DFT results

Q: What does GGA-PBEsol give for Ba<sub>4</sub>Au (space group #221)?
A: The theoretical band gap is 0.00 eV.

Task: estimate the r2SCAN+D3(BJ)-ATM result for CaAg<sub>3</sub>Zn<sub>2</sub> (space group #65).
Answer: mean density of states in a window of roughly ±0.2 eV centred on E<sub>F</sub> 0.416 states/eV per atom

Q: What does r2SCAN meta-GGA give for Cs<sub>2</sub>SrMg<sub>2</sub>S<sub>4</sub> (space group #12)?
A: The effective mass of electrons is 0.32 m0.

Task: estimate the HSE06 hybrid DFT result for SbP<sub>3</sub> (space group #146).
Answer: theoretical band gap 1.38 eV

Task: estimate the r2SCAN meta-GGA result for Nb<sub>2</sub>MoNi (space group #123).
Answer: cell volume per atom 15.5 Å³/atom

Task: estimate the HSE03 result for Ba2PbSrO4 (space group P4/mmm).
Answer: effective mass of electrons 0.38 m0

Task: estimate the TM result for Si<sub>3</sub>Ge<sub>2</sub>Sn (space group #119) (P = 1 GPa) (remark: doubtful: the cell isn't fully relaxed).
Answer: cell volume per atom 22.4 Å³/atom

Q: What does PET-MAD-S 1.6 (machine-learned potential) give for In6AsSb5 (space group Pmm2)?
A: The Hill-averaged shear modulus G<sub>H</sub> is 21.36 GPa, the Hill-averaged Young's modulus is 55.37 GPa, the Poisson's ratio (Voigt–Reuss–Hill average) is 0.296, the empirical Vickers hardness estimate is 3.226 GPa, the speed of sound (longitudinal, polycrystalline) is 3.622 km/s and the speed of sound (shear waves, polycrystal) is 1.949 km/s.

Q: What does r2SCAN meta-GGA give for Ga<sub>2</sub>AlAsSb<sub>2</sub> (space group #119) (under uniaxial strain of -3% in the [110] direction, other dimensions fixed)?
A: The lowest zone-center optical phonon frequency (negative if imaginary) is 63.28 cm-1.

Q: What does MACE-MPA-0 (machine-learned potential) give for Cd<sub>6</sub>ZrO<sub>8</sub> (space group #225)?
A: The lowest zone-center optical phonon frequency (negative if imaginary) is 53.75 cm-1.

Task: estimate the GGA-PBEsol result for Ti2TaMo3 (space group P4mm).
Answer: cell volume per atom 15.8 Å³/atom

Q: What does PET-MAD-S 1.6 (machine-learned potential) give for LaSi<sub>2</sub> (space group #186)?
A: The cell volume per atom is 23.3 Å³/atom.

Task: estimate the r2SCAN+SOC result for AlB<sub>3</sub>P<sub>2</sub>Sb<sub>2</sub> (space group #35) (P = 6 GPa).
Answer: mean density of states in a window of roughly ±0.2 eV centred on E<sub>F</sub> 0.023 states/eV per atom

Task: estimate the PET-MAD-S 1.6 (machine-learned potential) result for BaMgAg<sub>2</sub>Ga (space group #44) (remark: doubtful: it relaxed to a cell whose proportions differ from the given one's by over 8%).
Answer: cell volume per atom 24.7 Å³/atom

Task: estimate the r2SCAN meta-GGA result for Mg2Ti3Ag (space group P4/mmm) (remark: doubtful).
Answer: (ρλ)_avg over directions 20.77 10⁻¹⁶ Ω m², basal-plane ρλ 15.55 10⁻¹⁶ Ω m² and ρ × λ parallel to the c axis 63.20 10⁻¹⁶ Ω m²

Task: estimate the HSE06 hybrid DFT result for ZrRuFeSi (space group #216).
Answer: E<sub>f</sub> -0.52 eV/atom